DFT results

[SevenNet-l3i5 (machine-learned potential)] A15 Nb₃Ir, Sc_Nb, 1 in 24: substitutional energy = 0.28 eV
[HSE06] SrAg₆Zn₆ [C2/m], Au_Zn (site 1 of 2), 1 in 12: substitutional energy = -0.49 eV
[PBEsol] PbSn₂ZnS₄ [P1], Al_Zn, 1 in 4: substitutional energy = -0.29 eV
[BEEF-vdW] ordered In₀.₅Al₂.₅N₂P [Cm], Fe_Al (site 3 of 5), 1 in 15 (remark: doubtful: it includes the strain energy of another functional's geometry): substitutional energy = 2.06 eV
[vdW-DF-cx] wurtz-stannite MgCu₂SiS₄, Pb_Si, 1 in 4 (remark: doubtful: it includes the strain energy of another functional's geometry): substitutional energy = 2.22 eV
[r2SCAN] RhCuSe₄ [P2/m], Mn_Cu, 1 in 4: substitutional energy = -0.92 eV
[optPBE-vdW] ordered Cd₀.₅Hg₀.₂₅Zn₀.₂₅Se [Amm2], In_Cd, 1 in 8 (remark: doubtful: it includes the strain energy of another functional's geometry): substitutional energy = 0.49 eV
[MS0] Hf₄Co₇Ge₆ [Im3̄m], vanadium incorporated on the Co sublattice (6-fold site), 1 in 14 (remark: doubtful: it includes the strain energy of another functional's geometry): substitutional energy = 0.28 eV